DFT results

When Hg2InKSe4 [I222] is calculated with vdW-DF3-opt2, the average volume per atom is 30 A^3/atom.

We ran PBEsol+DMFT on CaCoCuLa [Amm2] and found that its largest screened d-shell local moment in the paramagnetic phase is 0.272 Bohr magnetons, its maximum short-time (τ = 0) d-shell moment is 1.436 Bohr magnetons and its ratio of the quasiparticle effective mass to the band mass is 1.278.

We ran DFT (LDA) on AsGaIn3P3 [Cm] (-1.2% equibiaxial strain in (001)) and found that its energy relative to the unstrained structure is 2.544 meV per atom and its average in-plane stress (σxx + σyy)/2 (tensile > 0) is -1.468 GPa.

We ran DFT-HSE06 on CdCu2Ru2Zn3 [Fmmm] and found that its density of electronic states g(E) within roughly 0.2 eV on either side of the Fermi level is 0.261 states/eV per atom.

We ran BLYP on O6ScV3 [R3] and found that its density of electronic states g(E) within roughly 0.4 eV on either side of the Fermi level is 0.622 states/eV per atom, its electron spin polarization in an energy window around EF is 95.81 % and its largest local magnetic moment (spin contribution) is 1.857 Bohr magnetons.

We ran DFT (LDA) on PbSeSn4Te4 [I4mm] (+2% equibiaxial strain in (100)) and found that its average volume per atom is 31 A^3/atom.

When K2Li2O4Pt [C2/m] (uniaxial strain ε = -0.5% along [001]) is calculated with DFT-HSE06, the calculated band gap is 3.1 eV.

We ran MS1 on alpha-SSn [Pnma] (-2.25% equibiaxial strain in (001)) (remark: doubtful: the cell may not be fully relaxed) and found that its energy relative to the unstrained structure is 0.579 meV per atom and its average in-plane stress (σxx + σyy)/2 (tensile > 0) is -0.675 GPa.

We ran DFT-r2SCAN on Cd3SeTe5Zn3 [P3m1] and found that its min. optical phonon freq. at Γ (imag. as negative) is 20.37 cm-1.

We ran DFT (LDA) on BeMgS4Zn2 [P-42m] and found that its bulk modulus B0 is 82 GPa.

When MnP-type NiSi [Pnma] is calculated with BEEF-vdW, the density of electronic states g(E) within roughly 0.2 eV on either side of the Fermi level is 0.299 states/eV per atom.

We ran PET-OMat-S (machine-learned potential) on NiIr3Co4 [C222] (remark: without LO-TO splitting) and found that its highest-frequency Γ mode without LO–TO splitting is 241 cm-1.

When AsB2P [I-42d] (uniaxial strain ε = -3% along [110]) is calculated with PBEsol+D3, the average volume per atom is 12 A^3/atom.

When O6Pb2SbY [C2/m] is calculated with DFT-HSE06, the d_min(O–first shell) is 1.970 angstrom and the longest O bond length in the first coordination shell is 2.249 angstrom.

When Al2GaV3Zn6 [C2/m] (under 2 GPa pressure) is calculated with DFT-r2SCAN, the average volume per atom is 14 A^3/atom.

When AgAl4Au4Sr2Zn [C2/m] is calculated with WC, the density of electronic states g(E) within roughly 0.4 eV on either side of the Fermi level is 0.348 states/eV per atom.